First-principles data

compound & symmetry & method & result \\
\hline
NbZnGa & Amm2 & r²SCAN & ρλ along the worst axis 35.0 ×10⁻¹⁶ Ω m² \\
C2H8Li2N8O8 & C2/c & r²SCAN+rVV10 & electric field gradient Vzz at Li 0.108 ×10²¹ V/m²; EFG asymmetry parameter η at the Li site 0.95; Li NQCC (absolute value) 0.104 MHz; highest zero-field quadrupole resonance frequency of the Li nuclei 0.059 MHz; electric field gradient Vzz at C 1.58 ×10²¹ V/m²; EFG asymmetry parameter η at the C site 0.06 \\